Computed values

Bi2 Fe1 O6 Sc1 in R3, titanium substitutional on bismuth (site 2 of 2), site fraction 1/6 by PBEsol → net spin magnetic moment per cell 14 μ_B, largest atomic spin magnetic moment 3.919 μ_B
Hf2 O6 Th1 in P-31m, nitrogen substitutional on oxygen, 5.56% N doping by PBEsol → net spin magnetic moment per cell 1 μ_B, largest atomic spin magnetic moment 0.595 μ_B
Al3 O6 Sc1 in R3, neutral missing aluminum atom (site 3 of 3), 40-atom supercell by PBEsol → net spin magnetic moment per cell 3 μ_B, largest atomic spin magnetic moment 0.292 μ_B
ordered In0.25Ga0.75Se in P3m1, bismuth substitutional on selenium (site 3 of 4), site fraction 1/16 by PBE+D3(BJ) (remark: doubtful: the moment doesn't fit the electron count, so bands are partly filled on this k-mesh) → net spin magnetic moment per cell 0.777 μ_B, largest atomic spin magnetic moment 0.077 μ_B
ordered InAs0.25P0.75 in P-43m, neutral missing arsenic atom, 32-atom supercell by PBE (remark: doubtful) → net spin magnetic moment per cell 0.320 μ_B, largest atomic spin magnetic moment 0.013 μ_B
Al1 N3 Sc2 in P-3m1, neutral missing aluminum atom, 48-atom supercell by PBE (remark: doubtful: the moment doesn't fit the electron count, so bands are partly filled on this k-mesh) → net spin magnetic moment per cell 2.344 μ_B, largest atomic spin magnetic moment 0.264 μ_B
ordered Hf0.75Zr0.25Se1.5Te0.5 in Pm, neutral missing selenium atom (site 2 of 6), 24-atom supercell by PBE+D3(BJ) (remark: doubtful: the moment doesn't fit the electron count, so bands are partly filled on this k-mesh) → net spin magnetic moment per cell 1.015 μ_B, largest atomic spin magnetic moment 0.137 μ_B
ordered Ga0.5Al1.5O3 in R3, mercury substitutional on gallium, site fraction 1/4 by mBJ → net spin magnetic moment per cell 1 μ_B, largest atomic spin magnetic moment 0.155 μ_B
perovskite KTaO3, nitrogen substitutional on oxygen, 8.33% N doping by PBEsol → net spin magnetic moment per cell 1 μ_B, largest atomic spin magnetic moment 0.483 μ_B
Pb2HfTiO6 in Pmm2, Cl substituting for O (next to 1 Hf and 1 Ti), 16.7% Cl by HSE06 (remark: doubtful) → net spin magnetic moment per cell 1 μ_B, largest atomic spin magnetic moment 0.866 μ_B
ordered Hf0.25Ti0.75O2 in P2/m, tantalum substitutional on titanium (site 1 of 2), site fraction 1/6 by PBEsol (remark: doubtful: the moment doesn't fit the electron count, so bands are partly filled on this k-mesh) → net spin magnetic moment per cell 0.587 μ_B, largest atomic spin magnetic moment 0.146 μ_B
ScAlO3 in R3c, Pb substituting for Al, 25% Pb by PBE → net spin magnetic moment per cell 0.995 μ_B, largest atomic spin magnetic moment 0.246 μ_B